Simulation summary

Within ωB97M-V//ωB97X-D3(BJ), the dissociative (e,2e) reaction of gas-phase MnO(OH) leading to neutral Mn(OH) and the O⁺ ion (remark: not checked against measurements; spin-contaminated) is found to have a thermodynamic threshold energy at 0 K of 17.93 eV.
the gas-phase dissociation Mo(MeCp)(CO)2(NO) → Mo(MeCp)(CO)2 + NO was studied in ωB97M-V//ωB97X-D3(BJ) (remark: not checked against measurements; far from the other functionals), where its 0 K bond dissociation energy equals 3.09 eV.
Within optB88-vdW//rev-vdW-DF2, Ir(C2H4)2(acac)* on Ir(111) (acac: acetylacetonate) (remark: the same calculation in rev-vdW-DF2 missed its lab check on binding energies) is found to have a G_ads (harmonic), 10 Pa, 200 °C of -0.91 eV, a G_ads (harmonic), 10 Pa, 300 °C of -0.58 eV and a G_ads (harmonic), 10 Pa, 400 °C of -0.25 eV.
the gas-phase dissociative electron attachment e⁻ + P(tBu)Cl2 → P(tBu)Cl + Cl⁻ was studied in PBE0-D3(BJ)//ωB97X-D3(BJ) (remark: not checked against measurements), where its thermodynamic threshold energy at 0 K equals -0.06 eV.